DFT results

a-InGaZnO4 cooled at a rate of 270 × 10¹² K/s, O atom (bonded to 2 In and 1 Ga; 2.98 Å from the defect) at interstitial H (charge -1; as H on metal; nearest metals Zn at 1.6 Å, In at 1.8 Å, Zn at 3.0 Å, Ga at 3.2 Å and In at 3.3 Å) by LAK on r2SCAN geometries (remark: such values missed their lab check; a learned potential made the glass; usually not the lowest form at this charge; includes a lasting rearrangement of the glass) → ¹⁷O quadrupolar coupling constant C_Q 4.48 MHz